DFT results

DFT-r2SCAN run on Cs2Ag2PbF6 (C2/m) finished: electric field gradient V_zz at Cs = -3.06 ×10²¹ V/m², Cs-site field-gradient asymmetry parameter = 0.10, Cs NQCC (absolute value) = 0.254 MHz, maximum cesium nuclear quadrupole resonance (NQR) frequency = 0.054 MHz, electric field gradient V_zz at Ag = 15.2 ×10²¹ V/m², Ag-site field-gradient asymmetry parameter = 0.60